glassy In2O3, O atom (bonded to 4 In at 2.11 to 2.30 Å), defect-free, melt-quenched sample 2 by HSE06 on r2SCAN geometries (remark: such values missed their lab check; a learned potential made the glass) -> quadrupole coupling C_Q of ¹⁷O -2.18 MHz
gas-phase reaction SiH3(NHMe) → SiH4 + HN=CH2 by transition-state theory on r2SCAN-D4//PBE0-D3(BJ) (remark: not checked against measurements) -> log10 of the high-pressure rate constant in s⁻¹ (200 °C) -22.9, log10 of the high-pressure rate constant in s⁻¹ (300 °C) -16.6, log10 of the high-pressure rate constant in s⁻¹ (400 °C) -12.3